First-principles data

compound  space group  case  functional  result
monoclinic Cd2TeO5  C2/c, monoclinic  neutral oxygen vacancy  r²SCAN  change in total cell magnetization due to one vacancy 0.00 μ_B
rhombohedral AgMg6AlSn8(BO3)16  R-3, rhombohedral  -  r²SCAN  bulk modulus K 154 GPa
monoclinic Zn20Al19Sb3As20S18(110)  Cm, monoclinic  -  r²SCAN  specific surface energy 0.82 J/m2
tetragonal titanium diantimonide (TiSb2)  I4/mcm, tetragonal  (211) facet  r2SCAN+rVV10  electron work function 4.44 eV